Calculated properties

Within r2SCAN-L, cubic AlFe$_{2}$Re (F-43m, cubic) (fixed MnFe$_{2}$Al cell) is found to have an average DOS within approximately ±0.2 eV of the Fermi level of 1.042 states/eV per atom, an average Fermi velocity of 2.239 10⁵ m/s, a spin polarisation in the vicinity of the Fermi level of 20.46 % and a maximum spin magnetic moment on a single atom of 2.035 μB.

Within DFT-r2SCAN, TiMnRh2 (P4/mmm) (remark: not the ground state; doubtful: it relaxed to a cell whose proportions differ from the given one's by over 8%) is found to have an average DOS within approximately ±0.2 eV of the Fermi level of 0.267 states/eV per atom, an average Fermi velocity of 4.248 10⁵ m/s, a spin polarisation in the vicinity of the Fermi level of -21.92 % and a maximum spin magnetic moment on a single atom of 3.898 μB.

Within DFT-r2SCAN, monoclinic Pb$_{3}$Co$_{2}$Y$_{3}$ (C2/m, monoclinic) (fixed Y$_{3}$Co$_{2}$Sn$_{3}$ cell) is found to have an average DOS within approximately ±0.2 eV of the Fermi level of 0.625 states/eV per atom.

trigonal Mo$_{4}$Ru$_{3}$Nb$_{2}$ (P-3m1, trigonal) was studied in DFT-HSE06, where its average DOS within approximately ±0.2 eV of the Fermi level equals 0.661 states/eV per atom.

Within SCAN+rVV10, tetragonal Sb$_{2}$B$_{3}$N$_{5}$ (I-4m2, tetragonal) (fixed Al$_{2}$B$_{3}$N$_{5}$ cell) is found to have an average DOS within approximately ±0.2 eV of the Fermi level of 0.095 states/eV per atom.

rhombohedral Sn$_{2}$Pd$_{3}$Ag$_{3}$ (R3m, rhombohedral) was studied in TPSS, where its average DOS within approximately ±0.2 eV of the Fermi level equals 0.332 states/eV per atom.

Within DFT (LDA), tetragonal CuIr$_{4}$ (I4/m, tetragonal) is found to have an average DOS within approximately ±0.2 eV of the Fermi level of 0.886 states/eV per atom.

Within DFT-r2SCAN, orthorhombic Pd$_{5}$SrGe$_{2}$ (Immm, orthorhombic) (P = 9 GPa) is found to have an average DOS within approximately ±0.2 eV of the Fermi level of 0.369 states/eV per atom.

Within MS1, TiZnAl (P63/mmc) (-1% uniaxial strain along [1-100]) (remark: doubtful) is found to have an average DOS within approximately ±0.2 eV of the Fermi level of 0.483 states/eV per atom.

tetragonal Al$_{5}$SiS$_{4}$ (I4/m, tetragonal) (P = 12 GPa) was studied in DFT (LDA), where its average DOS within approximately ±0.2 eV of the Fermi level equals 0.255 states/eV per atom.

Within mBEEF, monoclinic Ge$_{2}$PbSe$_{2}$Te$_{2}$ (C2/m, monoclinic) is found to have an average DOS within approximately ±0.2 eV of the Fermi level of 0.407 states/eV per atom.

tetragonal Cd$_{5}$S$_{2}$SeTe$_{2}$ (I4mm, tetragonal) was studied in LAK, where its average DOS within approximately ±0.2 eV of the Fermi level equals 0.134 states/eV per atom.

Within DFT-PBEsol, TaTiSi3C5 (Cm) (+1% uniaxial strain along [001]) is found to have an average DOS within approximately ±0.2 eV of the Fermi level of 0.179 states/eV per atom, an E(ε) − E(0) of 1.109 meV/atom and a σ (uniaxial, tension positive) of 3.346 GPa.

Within WC, cubic PtRuMoNb (F-43m, cubic) (fixed NbMoRuNi cell) is found to have an average DOS within approximately ±0.2 eV of the Fermi level of 1.013 states/eV per atom and an average Fermi velocity of 3.585 10⁵ m/s.

cubic GaCr (P2$_{1}$3, cubic) was studied in v2-sregTM (remark: not the ground state; doubtful), where its average DOS within approximately ±0.2 eV of the Fermi level equals 0.995 states/eV per atom.

trigonal Hf$_{3}$C$_{2}$ (P-3m1, trigonal) was studied in DFT-HSE06, where its average DOS within approximately ±0.2 eV of the Fermi level equals 0.469 states/eV per atom, its elastic modulus C$_{11}$ equals 363.2 GPa, its elastic modulus C$_{12}$ equals 115.2 GPa, its elastic modulus C$_{13}$ equals 68.47 GPa, its elastic modulus C$_{33}$ equals 292.4 GPa and its elastic modulus C$_{44}$ equals 13.32 GPa.

Within DFT-r2SCAN, orthorhombic PbSiGe$_{2}$ (Amm2, orthorhombic) (uniaxial strain ε = -0.8% along [100]) is found to have an average DOS within approximately ±0.2 eV of the Fermi level of 0.064 states/eV per atom, an E(ε) − E(0) of 0.553 meV/atom and a σ (uniaxial, tension positive) of -0.812 GPa.

Within DFT-HSE06, monoclinic La$_{5}$Ge$_{4}$ (C2/m, monoclinic) is found to have an average DOS within approximately ±0.2 eV of the Fermi level of 0.481 states/eV per atom.

Within DFT (LDA), hexagonal Pt$_{2}$NiCo (P-6m2, hexagonal) (fixed CoNiCu$_{2}$ cell) is found to have an average DOS within approximately ±0.2 eV of the Fermi level of 1.091 states/eV per atom, a spin polarisation in the vicinity of the Fermi level of -54.61 % and a maximum spin magnetic moment on a single atom of 1.652 μB.

hexagonal TaNb$_{5}$ (P-62m, hexagonal) (fixed Hf$_{5}$Ta cell) was studied in HSE12s+SOC, where its average DOS within approximately ±0.2 eV of the Fermi level equals 1.457 states/eV per atom.

monoclinic PdGeSe$_{4}$ (P2/m, monoclinic) (+3% biaxial (100) strain at constant perpendicular cell length) was studied in DFT (LDA), where its average DOS within approximately ±0.2 eV of the Fermi level equals 0.240 states/eV per atom.

monoclinic MoTa (C2/m, monoclinic) was studied in DFT-HSE06, where its average DOS within approximately ±0.2 eV of the Fermi level equals 0.535 states/eV per atom, its arithmetic mean of the Voigt and Reuss shear moduli equals 96.47 GPa, its aggregate Young's modulus Y (VRH) equals 255.5 GPa, its Poisson's ratio ν$_{H}$ in the Hill approximation equals 0.324, its polycrystalline longitudinal sound velocity equals 5.180 km s⁻¹ and its polycrystalline transverse sound velocity equals 2.641 km s⁻¹.

tetragonal Ni$_{2}$MnTa (P4/mmm, tetragonal) was studied in DFT (LDA), where its average DOS within approximately ±0.2 eV of the Fermi level equals 0.612 states/eV per atom, its average Fermi velocity equals 3.326 10⁵ m/s, its spin polarisation in the vicinity of the Fermi level equals -46.00 % and its maximum spin magnetic moment on a single atom equals 1.685 μB.

Within DFT (LDA), VGe2 (I4/mmm) is found to have an average DOS within approximately ±0.2 eV of the Fermi level of 0.420 states/eV per atom, an average Fermi velocity of 4.928 10⁵ m/s, an arithmetic mean of the Voigt and Reuss shear moduli of 117.5 GPa, an aggregate Young's modulus Y (VRH) of 279.1 GPa, an elastic modulus C$_{11}$ of 238.9 GPa and an elastic modulus C$_{12}$ of 127.0 GPa.

Within DFT-r2SCAN, Sr2Zn3Al5 (P-4m2) (+3% biaxial strain in the (110) plane) is found to have an average DOS within approximately ±0.2 eV of the Fermi level of 0.350 states/eV per atom, an E(ε) − E(0) of 12.65 meV/atom and a mean biaxial stress (tension positive) of 3.216 GPa.

A15 PdV$_{3}$ (Pm-3n, cubic) (uniaxial strain ε = +0.5% along [111]) was studied in DFT-HSE06, where its average DOS within approximately ±0.2 eV of the Fermi level equals 1.133 states/eV per atom, its E(ε) − E(0) equals 0.236 meV/atom and its σ (uniaxial, tension positive) equals 1.052 GPa.

SrRh2SiGe (P4/nmm) was studied in DFT-PBEsol (remark: doubtful), where its average DOS within approximately ±0.2 eV of the Fermi level equals 0.540 states/eV per atom.

Within MN15-L, orthorhombic RuGe (Pnma, orthorhombic) is found to have an average DOS within approximately ±0.2 eV of the Fermi level of 0.695 states/eV per atom.

tetragonal CuRh$_{4}$Sc$_{5}$ (P4/mmm, tetragonal) (applied [100]–[001] shear of +4.5%) was studied in DFT-r2SCAN, where its average DOS within approximately ±0.2 eV of the Fermi level equals 0.402 states/eV per atom, its E(ε) − E(0) equals 5.686 meV/atom and its shear component of the stress tensor equals 2.502 GPa.

ZrTi3Si3Ge (Pm) (+3.6% shear strain between [100] and [010]) was studied in vdW-DF3-opt1, where its average DOS within approximately ±0.2 eV of the Fermi level equals 0.397 states/eV per atom.

tetragonal Ni$_{3}$IrZr$_{2}$Si$_{4}$ (P-4m2, tetragonal) was studied in DFT-HSE06, where its average DOS within approximately ±0.2 eV of the Fermi level equals 0.212 states/eV per atom.

LiZr4TiGe4 (P4/m) was studied in LDA (VWN), where its average DOS within approximately ±0.2 eV of the Fermi level equals 0.528 states/eV per atom.